Calculated properties

* LaFe<sub>5</sub>Al<sub>7</sub> in #5, Pb substituting for Al (next to 7 Al, 6 Fe and 1 La), 1 of 14 replaced: MVS density of states within about 0.4 eV of the Fermi level 0.491 states/eV per atom, spin polarisation near the Fermi level -43.16 %, net spin moment of the cell 23.54 μB, largest spin moment on one atom 2.758 μB
* Mo5Ir4Rh in P4/mmm, (110) surface, 7.7 Å film: BEEF-vdW density of states within about 0.2 eV of the Fermi level 1.039 states/eV per atom
* K<sub>2</sub>MoO<sub>3</sub>S in #2, Se substituting for S, 1 of 4 replaced: r2SCAN+D3(BJ) (remark: doubtful: it includes the strain energy of another functional's geometry) substitution energy 0.5 eV
* Hf<sub>2</sub>TaNbC<sub>4</sub> in #139: r2SCAN density of states within about 0.4 eV of the Fermi level 0.262 states/eV per atom
* CrB-type nickel monoboride, O substituting for B, 1 of 12 replaced: PBEsol density of states within about 0.4 eV of the Fermi level 0.384 states/eV per atom
* Rh<sub>2</sub>CuAl<sub>8</sub> in #12, (010) surface, film thickness 13.6 Å: AM05 density of states within about 0.2 eV of the Fermi level 0.287 states/eV per atom
* germanium disulfide (GeS<sub>2</sub>) in #43, (100) surface, film thickness 11.9 Å: N12-SX (remark: doubtful: the cells may differ in a second way, such as a distortion that only some of them made, so their differences needn't come from the stated change) calculated smallest direct gap 2.866 eV
* Rb<sub>2</sub>MnF<sub>5</sub> in #123, Pb substituting for Mn, 1 of 4 replaced: r2SCAN net spin moment of the cell 3 μB, largest spin moment on one atom 3.416 μB
* Rb<sub>4</sub>Cu<sub>3</sub>AuO<sub>8</sub> in #8: GW (G₀W₀@r2SCAN) calculated band gap 3.2 eV
* GeBi<sub>4</sub>Te<sub>7</sub> in #164, Hg substituting for Bi (site 1 of 2), 1 of 12 replaced: rev-vdW-DF2 substitution energy 1.1 eV
* Rh<sub>2</sub>Pd<sub>3</sub>, (0001)-oriented slab, film thickness ~11 Å, {111}-oriented with respect to the parent cubic axes: PBEsol lattice constant a 2.716 Å, mean distance to the nearest neighbour 2.683 Å, height between the outermost atoms 8.835 Å
* Bi<sub>2</sub>AsSe in #166: PBEsol formation energy -0.1 eV/atom
* Hf<sub>2</sub>Ti<sub>4</sub>In<sub>2</sub>C in #139: r2SCAN density of states within about 0.2 eV of the Fermi level 0.886 states/eV per atom
* ZrOTe in P4/nmm, sheet, 1 layer: HSE06+D3 electron affinity 4.2 eV
* CaIn<sub>2</sub> in #194, (11-20) surface, film thickness 9.7 Å: r2SCAN density of states within about 0.2 eV of the Fermi level 0.628 states/eV per atom
* barium zinc pyrophosphate (BaZnP<sub>2</sub>O<sub>7</sub>) in #2, Rb substituting for Ba, 1 of 4 replaced: r2SCAN+D4 (remark: doubtful: it includes the strain energy of another functional's geometry) substitution energy 5.9 eV